YZn2Ga2 in No. 139 / r2SCAN / near-Fermi-level density of states (DOS, window half-width ≈ 0.2 eV): 0.221 states/eV per atom
Ag2VCl5Br in I4mm / r2SCAN / heat of formation: -0.93 eV atom⁻¹
Sn5Se5S in No. 8 / r2SCAN / near-Fermi-level density of states (DOS, window half-width ≈ 0.4 eV): 0.362 states/eV per atom
Rb2VCl2Br4 in No. 139, magnetic ordering: UUD / LDA / magnetic moment per atom: 0.04 Bohr magnetons per atom
V2WMoS8 in Imm2 / rev-vdW-DF2 / magnetic moment per atom: 0.12 Bohr magnetons per atom
BaSrTl2I6 in No. 146, +1.5% axial strain in the [0001] direction / PBE0 / calculated bandgap energy: 4.90 eV
HgZn3S3Te in No. 160, ε_biax = +0.8% in the (0001) plane / N12 / elastic strain energy: 0.719 meV/atom / mean in-plane normal stress in the tension-positive convention: 0.851 GPa
CaIrO3-type MgSiO3 / PBEsol / median optical transition energy: 12.83 eV